Simulation summary

- Sr2RhPt3Si4 (space group P-4m2): r2SCAN lattice constant a 4.220 Å, lattice constant c 10.12 Å, density 8.991 g/cm³, mean distance to the nearest neighbour 2.616 Å
- manganese iron aluminum oxide Mn₆FeAlO₂ (space group Fm3̄m): LDA+U magnetic moment 2.59 μB per atom
- SrTiIrAl (space group F-43m): N12 formation energy -0.07 eV per atom
- V-W compound V₉W₄ (space group R3̄m): PET-OMat-S (machine-learned potential) volume 14.3 Å³ per atom
- Ir-Rh-Zn-Al compound IrRhZnAl (space group P4₂22): HSE06 (remark: doubtful) density of states within about 0.4 eV of the Fermi level 0.224 states/eV per atom
- Zr-Pd compound ZrPd₈ (space group I4/mmm): EAM (force field) elastic constant C44 53.50 GPa, Poisson's ratio (Hill average) 0.395, longitudinal speed of sound in a polycrystal 4.236 km/s, transverse speed of sound in a polycrystal 1.767 km/s, elastic Debye temperature 237.5 K
- lithium thallium oxide LiTlO (space group P6₃mc): r2SCAN mean electronic relative permittivity 6.543, long-wavelength refractive index (mean over directions) 2.558
- VSnPt2S8 (space group P3m1): rev-vdW-DF2 density of states within about 0.4 eV of the Fermi level 0.288 states/eV per atom, spin polarisation near the Fermi level 65.08 %, largest spin moment on one atom 1.220 μB